Calculated properties

Within r2SCAN, interstitial Al in MgSnN2 (space group Pna21) (remark: may include the filling of a band, with the framework broken) is found to have a binding energy of one added Al atom of -3.07 eV. The aluminum interstitial in SrBaO2 (space group No. 166) was studied in r2SCAN (remark: may include the filling of a band), where its binding energy of one added Al atom equals -2.71 eV and its voltage for one added Al atom equals -0.90 V. The aluminum interstitial in UNiBa2O6 (space group No. 225) was studied in r²SCAN+U (remark: with the framework broken), where its binding energy of one added Al atom equals 1.34 eV. The aluminum interstitial in Zr5HfC6 (space group No. 12) was studied in r2SCAN, where its binding energy of one added Al atom equals -5.42 eV, its voltage for one added Al atom equals -1.81 V, its volume that one added Al atom takes up equals 17.2 Å³ and its change of the cell's net moment with one Al atom added equals 0.00 μB. The aluminum interstitial in Sc5Si3 (space group No. 193) was studied in r2SCAN (remark: with one Si atom pushed out of its site, with the framework broken), where its binding energy of one added Al atom equals -1.23 eV. The aluminum interstitial in Zr4C3N (space group No. 166) was studied in r2SCAN, where its binding energy of one added Al atom equals -6.24 eV, its voltage for one added Al atom equals -2.08 V, its volume that one added Al atom takes up equals 17.9 Å³ and its change of the cell's net moment with one Al atom added equals 0.00 μB. The aluminum interstitial in PtAs (space group No. 164) was studied in r2SCAN, where its binding energy of one added Al atom equals 0.49 eV, its voltage for one added Al atom equals 0.16 V, its volume that one added Al atom takes up equals 5.6 Å³ and its change of the cell's net moment with one Al atom added equals 0.00 μB. Within r2SCAN, the aluminum interstitial in scrutinyite (PbO2) is found to have a binding energy of one added Al atom of 7.16 eV, a voltage for one added Al atom of 2.39 V, a volume that one added Al atom takes up of 27.5 Å³ and a change of the cell's net moment with one Al atom added of 0.00 μB. The aluminum interstitial in InP was studied in r²SCAN+rVV10 (remark: may include the filling of a band), where its binding energy of one added Al atom equals -3.32 eV and its voltage for one added Al atom equals -1.11 V. Within r²SCAN+rVV10, interstitial Al in Hg2CdTe3 (space group Cc) (remark: with the framework broken) is found to have a binding energy of one added Al atom of -1.11 eV. Interstitial Al in BaNiO2 (space group Cmcm) was studied in r2SCAN (remark: with one Ni atom pushed out of its site), where its binding energy of one added Al atom equals 0.62 eV, its voltage for one added Al atom equals 0.21 V and its volume that one added Al atom takes up equals 37.9 Å³. Interstitial Al in beta-Si3N4 (space group P63/m) was studied in r2SCAN (remark: with one Si atom pushed out of its site, with the framework broken), where its binding energy of one added Al atom equals -4.43 eV. Within r2SCAN, the aluminum interstitial in Ir2InO6 (space group No. 11) (remark: may include the filling of a band) is found to have a binding energy of one added Al atom of 5.01 eV and a voltage for one added Al atom of 1.67 V. Within r2SCAN, the aluminum interstitial in rutile TiO2 (remark: may include the filling of a band) is found to have a binding energy of one added Al atom of 1.81 eV and a voltage for one added Al atom of 0.60 V. Interstitial Al in CoNi7Si8 (space group P-1) was studied in r2SCAN (remark: with one Ni atom pushed out of its site, sensitive to the k-mesh, with the framework broken), where its binding energy of one added Al atom equals -2.02 eV. Interstitial Al in Zr2InN (space group P63/mmc) was studied in r2SCAN, where its binding energy of one added Al atom equals -2.06 eV, its voltage for one added Al atom equals -0.69 V, its volume that one added Al atom takes up equals 12.6 Å³ and its change of the cell's net moment with one Al atom added equals 0.00 μB. The aluminum interstitial in wurtzite CdTe (space group No. 186) was studied in r²SCAN+rVV10 (remark: may include the filling of a band), where its binding energy of one added Al atom equals -2.68 eV and its voltage for one added Al atom equals -0.89 V. Within r2SCAN, the aluminum interstitial in Ta4N5 (space group No. 87) (remark: sensitive to the k-mesh) is found to have a binding energy of one added Al atom of -0.71 eV and a voltage for one added Al atom of -0.24 V.